With SevenNet-l3i5 (machine-learned potential), we obtain for Eu4Cl5F3 (space group P-43m, #215) (remark: doubtful: the cell and its end members may not have kept one structure) a mixing energy relative to EuF2 and EuCl2 in the Fm-3m structure of 124.8 meV/atom.